## GeHf2O6 (C2)
PBE+U results
calculated VBM–CBM gap: 4.0 eV

## C1 Hf1 N1 Ta1 (Pmm2, orthorhombic)
PBEsol results
calculated VBM–CBM gap: 0.0 eV

## Mo2 Si6 W1 (C222, orthorhombic), under uniaxial strain of +1.6% in the [010] direction, other dimensions fixed
LDA results
calculated VBM–CBM gap: 0.0 eV

## Bi1 Li2 Nb1 O6 (R3, rhombohedral), -3% biaxial strain parallel to (0001)
PBE results
calculated VBM–CBM gap: 1.7 eV

## W2SSe3 (P2/m), -1% biaxial strain in the (001) plane
GFN1-xTB (tight binding) results
calculated VBM–CBM gap: 1.3 eV

## MgZnO2 (P3m1)
PBEsol+D3 results
calculated VBM–CBM gap: 1.5 eV
experimental value: Mg0.5Zn0.5O (alloy): band gap 4.5 eV (film)

## Ge3 Hf1 O9 Ti2 (P4mm, tetragonal)
PBE results
calculated VBM–CBM gap: 1.5 eV

## Nb1 Si4 W1 (C2/m, monoclinic), -0.75% axial strain in the [010] direction
PBE results
calculated VBM–CBM gap: 0.0 eV

## wurtzite GaAs (P63mc), +1.5% biaxial strain in the (0001) plane
GW (G0W0 from PBE) results
calculated VBM–CBM gap: 1.0 eV
experimental value: unstrained GaAs (phase not stated): band gap 1.42 eV (298 K, direct, intrinsic)

## dolomite-type CaB2SnO6
LAK results
calculated VBM–CBM gap: 4.9 eV

## PbCl2 (P-3m1)
PBE0@PBE results
calculated VBM–CBM gap: 4.4 eV
experimental value: PbCl2 (orthorhombic, Pnma): band gap 4.86 eV (5 K, from n=1 and n=2 excitons, assumed hydrogenic, exciton series)

## Ga4AlP5 (Imm2), -0.5% biaxial strain in the (010) plane
HSE06@PBE results
calculated VBM–CBM gap: 2.3 eV